| compound | symmetry | method | remark | piezoelectric strain coefficient d14 [pC/N] | piezoelectric strain coefficient d25 [pC/N] | piezoelectric strain coefficient d36 [pC/N] |
|---|---|---|---|---|---|---|
| TmAgSe2 | #19 | DFT (r2SCAN) | signs depend on the cell's orientation | -0.2 | -1.9 | -6.0 |